DFT results

[rev-vdW-DF2] VTaNb₂N₄ (vanadium tantalum niobium nitride) (space group P3m1) (remark: doubtful: it includes the strain energy of another functional's geometry): formation energy = -1.31 eV per atom
[DFT-LDA] AsPSe₃ (space group C2/m) (remark: doubtful: it includes the strain energy of another functional's geometry): formation energy = -0.07 eV per atom
[PBE+D3(BJ)] LuNbSe₄ (lutetium niobium selenide) (space group P6̄m2): formation energy = -0.90 eV per atom
[GGA-PBE] La₂Co₁₂P₇ (lanthanum cobalt phosphide) (space group P6̄): formation energy = -0.74 eV per atom